| crystal | case | theory | remark | result |
|---|---|---|---|---|
| InGaZnO4 in the amorphous state | In atom (bonded to 6 O at 2.06 to 2.34 Å), defect-free, melt-quenched sample 4 | r²SCAN | such values missed their lab check, which had only other elements; a learned potential made the glass | ¹¹⁵In NMR quadrupolar coupling parameter C_Q -261 MHz; electric field gradient asymmetry parameter 0.53 |
| amorphous 1:2:1 indium-gallium-zinc oxide | In atom (bonded to 6 O; 2.63 Å from the defect) at interstitial H (charge -1; as a hydroxyl; nearest metals Ga at 2.3 Å, In at 2.4 Å, Ga at 2.6 Å, Zn at 2.6 Å and In at 2.6 Å) | HSE06 on r²SCAN geometries | such values missed their lab check, which had only other elements; a learned potential made the glass; metals trap two of the electrons, and in HSE06 such forms are almost never as stable as charge +1; includes a lasting rearrangement of the glass | ¹¹⁵In NMR quadrupolar coupling parameter C_Q 126 MHz |
| a-InZnO (In:Zn = 1:1) | In atom (bonded to 5 O; to 6 O without the defect; 2.33 Å from the defect) at an O vacancy (charge +2; the missing O was bonded to 2 In and 1 Zn; nearest metals In at 2.1 Å, Zn at 2.2 Å, In at 2.3 Å, Zn at 2.9 Å and In at 2.9 Å) | r²SCAN | such values missed their lab check, which had only other elements; a learned potential made the glass | ¹¹⁵In NMR quadrupolar coupling parameter C_Q 218 MHz; electric field gradient asymmetry parameter 0.74 |
| amorphous 2:1:1 indium-gallium-zinc oxide | In atom (bonded to 5 O and 1 H; to 6 O without the defect; 2.11 Å from the defect) at an O vacancy holding one H (charge +1; as H on metal; the missing O was bonded to 2 In, 1 Ga and 1 Zn; nearest metals In at 2.1 Å, Zn at 2.2 Å, In at 2.2 Å, Ga at 2.5 Å and Zn at 3.0 Å) | LAK on r²SCAN geometries | such values missed their lab check, which had only other elements; a learned potential made the glass | ¹¹⁵In NMR quadrupolar coupling parameter C_Q 275 MHz |
| amorphous 4:1:1 indium-gallium-zinc oxide | In atom (bonded to 5 O; 3.69 Å from the defect) at an O vacancy holding two H (charge +2; as one H on metal and a hydroxyl; the missing O was bonded to 3 In and 1 Zn; nearest metals Zn at 1.9 Å, In at 2.1 Å, In at 2.2 Å, In at 2.4 Å and In at 3.6 Å) | r²SCAN | such values missed their lab check, which had only other elements; a learned potential made the glass | ¹¹⁵In NMR quadrupolar coupling parameter C_Q -202 MHz; electric field gradient asymmetry parameter 0.85 |
| amorphous 3:1:2 indium-gallium-zinc oxide | In atom (bonded to 6 O; 3.99 Å from the defect) at an O vacancy (charge +2; the missing O was bonded to 1 In, 2 Ga and 1 Zn; nearest metals Zn at 2.0 Å, In at 2.1 Å, Ga at 2.2 Å, Ga at 2.3 Å and In at 3.7 Å) | LAK on r²SCAN geometries | such values missed their lab check, which had only other elements; a learned potential made the glass; includes a lasting rearrangement of the glass | ¹¹⁵In NMR quadrupolar coupling parameter C_Q -149 MHz |
| In2O3 in the amorphous state | In atom (bonded to 6 O; 3.16 Å from the defect) at interstitial H (charge -1; as H on metal; nearest metals In at 1.8 Å, In at 2.0 Å, In at 2.8 Å, In at 3.2 Å and In at 3.3 Å) | r²SCAN | such values missed their lab check, which had only other elements; a learned potential made the glass; usually not the lowest form at this charge | ¹¹⁵In NMR quadrupolar coupling parameter C_Q -277 MHz; electric field gradient asymmetry parameter 0.27 |
| amorphous In-Ga-Zn oxide (In:Ga:Zn = 10:1:1) | In atom (bonded to 6 O; to 5 O without the defect; 3.64 Å from the defect) at an O vacancy holding one H (charge -1; as H on metal; the missing O was bonded to 3 In; nearest metals Ga at 1.6 Å, In at 2.1 Å, In at 2.1 Å, In at 2.2 Å and In at 3.9 Å) | HSE06 on r²SCAN geometries | such values missed their lab check, which had only other elements; a learned potential made the glass; it may ionize in a larger cell; metals trap two of the electrons, and in HSE06 such forms are almost never as stable as charge +1 | ¹¹⁵In NMR quadrupolar coupling parameter C_Q -161 MHz |
| amorphous In-Zn oxide (In:Zn = 2:1) | In atom (bonded to 6 O; 2.57 Å from the defect) at interstitial H (charge +1; as a hydroxyl; nearest metals Zn at 2.3 Å, In at 2.6 Å, In at 2.6 Å, Zn at 2.6 Å and In at 2.9 Å) | HSE06 on r²SCAN geometries | such values missed their lab check, which had only other elements; a learned potential made the glass | ¹¹⁵In NMR quadrupolar coupling parameter C_Q -307 MHz |
| amorphous In-Ga-Zn oxide (In:Ga:Zn = 5:1:6) | In atom (bonded to 5 O at 2.06 to 2.22 Å), defect-free, quenched sample 3 | r²SCAN with semicore states | such values missed their lab check, which had only other elements; a learned potential made the glass | ¹¹⁵In NMR quadrupolar coupling parameter C_Q 140 MHz |
| a-InGaO (In:Ga = 3:1) | In atom (bonded to 6 O; 3.79 Å from the defect) at interstitial H (charge +1; as a hydroxyl; nearest metals In at 2.4 Å, Ga at 2.7 Å, In at 2.7 Å, In at 2.8 Å and In at 2.9 Å) | LAK on r²SCAN geometries | such values missed their lab check, which had only other elements; a learned potential made the glass | ¹¹⁵In NMR quadrupolar coupling parameter C_Q 148 MHz |
| amorphous 4:2:3 indium-gallium-zinc oxide | In atom (bonded to 6 O; 2.67 Å from the defect) at interstitial H (charge +1; as a hydroxyl; nearest metals In at 2.7 Å, Ga at 2.7 Å, In at 2.8 Å, In at 2.8 Å and Ga at 3.2 Å) | r²SCAN | such values missed their lab check, which had only other elements; a learned potential made the glass | ¹¹⁵In NMR quadrupolar coupling parameter C_Q 114 MHz; electric field gradient asymmetry parameter 0.86 |
| amorphous 2:2:1 indium-gallium-zinc oxide | In atom (bonded to 4 O at 2.06 to 2.16 Å), defect-free, melt-quenched sample 2 | r²SCAN | such values missed their lab check, which had only other elements; a learned potential made the glass | ¹¹⁵In NMR quadrupolar coupling parameter C_Q -294 MHz; electric field gradient asymmetry parameter 0.63 |
| amorphous 3:1:1 indium-gallium-zinc oxide | In atom (bonded to 6 O at 2.11 to 2.23 Å), defect-free, melt-quenched sample 4 | LAK on r²SCAN geometries | such values missed their lab check, which had only other elements; a learned potential made the glass | ¹¹⁵In NMR quadrupolar coupling parameter C_Q 168 MHz |
| amorphous In-Zn oxide (In:Zn = 1:3) | In atom (bonded to 5 O; 4.00 Å from the defect) at an O vacancy holding one H (charge +1; as H on metal; the missing O was bonded to 1 In and 3 Zn; nearest metals Zn at 1.9 Å, Zn at 2.0 Å, In at 2.3 Å, Zn at 2.4 Å and Zn at 3.1 Å) | LAK on r²SCAN geometries | such values missed their lab check, which had only other elements; a learned potential made the glass | ¹¹⁵In NMR quadrupolar coupling parameter C_Q 164 MHz |